Task: estimate the DD-r2SCAN result for a W dopant on a Hf site in monoclinic HfO$_{2}$ in No. 14 (total magnetic moment 1 μB for q = +1 and 2 μB for q = 0) (remark: the host also self-traps holes; from an extrapolated curve; such barriers missed their lab check, and real ones can be far lower).
Answer: classical capture barrier from the configuration-coordinate curves (hole capture at charge 0) 2.29 eV